Calculated properties

| crystal | symmetry | functional | result |
|---|---|---|---|
| NbW3 | #166 | DFT (PBE) | cell volume per atom 17 Å3/atom |
| Ca2MgPdZn | Imm2 | DFT (PBE) | N(E) within ~0.2 eV of EF 0.597 states/eV per atom |